First-principles data

At the r2SCAN level, ordered In0.5Al0.5Sb [P3m1] (-2.25% biaxial strain parallel to (0001)) shows a lattice strain perpendicular to the (0001) planes of 1.091 %. According to r2SCAN+D3(BJ), Ti3S2Se4 [P3m1] (+1% biaxial strain parallel to (0001)) has a lattice strain perpendicular to the (0001) planes of -0.558 %. At the r2SCAN level, wurtzite InSb (-4.5% biaxial strain parallel to (0001)) shows a lattice strain perpendicular to the (0001) planes of 2.514 %. According to r2SCAN+D3(BJ), TiMo3S2Se6 [P3m1] (-1.5% biaxial strain parallel to (0001)) has a lattice strain perpendicular to the (0001) planes of 0.598 %. At the r2SCAN+D3(BJ) level, NbWSSe3 [P3m1] (-1.6% biaxial strain parallel to (0001)) shows a lattice strain perpendicular to the (0001) planes of 0.542 %. According to r2SCAN+D3(BJ), Zr3S2Se4 [P-3m1] (-1% biaxial strain parallel to (0001)) has a lattice strain perpendicular to the (0001) planes of 0.424 %. At the r2SCAN level, LiNbO3-type LiTaO3 (+1.5% biaxial strain parallel to (0001)) shows a lattice strain perpendicular to the (0001) planes of -0.917 %. According to r2SCAN, MgCd2O3 [P-3m1] (+1.5% biaxial strain parallel to (0001)) has a lattice strain perpendicular to the (0001) planes of -1.189 %. According to r2SCAN, hexagonal diamond Sn [P63/mmc] (-1.5% biaxial strain in the (0001) plane) has a lattice strain perpendicular to the (0001) planes of 0.657 %. At the r2SCAN+D3(BJ) level, InGa2TeSe2 [P3m1] (+2.4% biaxial strain parallel to (0001)) shows a lattice strain perpendicular to the (0001) planes of -1.761 %. At the r2SCAN level, RuCo2Ni2 [R-3m] (+1.6% biaxial strain in the (0001) plane) shows a lattice strain perpendicular to the (0001) planes of -0.980 %. According to r2SCAN+D3(BJ), SiP [R-3m] (-2% biaxial strain parallel to (0001)) has a lattice strain perpendicular to the (0001) planes of 0.897 %. According to r2SCAN, ordered In0.2Ga0.8Sb [R3m] (-1.2% biaxial strain parallel to (0001)) has a lattice strain perpendicular to the (0001) planes of 0.569 %. At the r2SCAN level, TiPdGe [P-62m] (+3.6% biaxial strain in the (0001) plane) shows a lattice strain perpendicular to the (0001) planes of -4.979 %. According to r2SCAN, Ca2LaNbO6 [R3] (-2% biaxial strain parallel to (0001)) has a lattice strain perpendicular to the (0001) planes of 2.165 %. At the rVV10 level, In3Te4 [R-3m] (-0.5% biaxial strain in the (0001) plane) shows a lattice strain perpendicular to the (0001) planes of 0.633 %. According to r2SCAN, Al2BPAs2 [P3m1] (+1% biaxial strain parallel to (0001)) has a lattice strain perpendicular to the (0001) planes of -0.419 %. At the r2SCAN+D3(BJ) level, TiSe2 [P6_3mc] (-0.8% biaxial strain parallel to (0001)) shows a lattice strain perpendicular to the (0001) planes of 0.403 %. According to r2SCAN+D3(BJ), HfSnPtSe6 [R3] (+2.4% biaxial strain parallel to (0001)) has a lattice strain perpendicular to the (0001) planes of -2.481 %. At the r2SCAN level, 6H-SiC [P6_3mc] (+1.6% biaxial strain parallel to (0001)) shows a lattice strain perpendicular to the (0001) planes of -0.267 %. According to r2SCAN+rVV10, ScGeSbTe4 [R3m] (+3% biaxial strain in the (0001) plane) has a lattice strain perpendicular to the (0001) planes of -2.968 %. According to HSE06, MgCd3SSe3 [R3m] (+2% biaxial strain parallel to (0001)) has a lattice strain perpendicular to the (0001) planes of -1.615 %. At the HSE06+D3 level, Hf2TiS6 [P-3m1] (-2% biaxial strain in the (0001) plane) shows a lattice strain perpendicular to the (0001) planes of 0.626 %. According to r2SCAN, Al5C3N [P6_3mc] (-1% biaxial strain parallel to (0001)) has a lattice strain perpendicular to the (0001) planes of 0.315 %.